Computed values

Task: estimate the r²SCAN result for AgSb(SO4)2 (space group R-3).
Answer: hydrostatic bulk modulus 42.8 GPa